underdense amorphous InGaZnO<sub>4</sub> of density 5.24 g/cm³, In atom (neighbours O at 2.02, 2.05, 2.06 and 2.14 Å; nearest metal Zn at 3.15 Å; 2.72 Å from the defect) at interstitial H (charge 0; as H on metal; nearest metals Zn at 1.8 Å, In at 2.4 Å, Zn at 2.6 Å, In at 2.7 Å and Zn at 2.8 Å) | LAK on r2SCAN geometries (remark: a learned potential made the glass; the structure isn't a minimum in HSE06; this form is never the stable one in HSE06) | s-channel spin population in the atom's projector augmented-wave sphere: -0.004 electrons | α minus β p-electron population in the atom's PAW sphere: -0.005 electrons | l = 2 spin population in the atom's PAW augmentation sphere: -0.001 electrons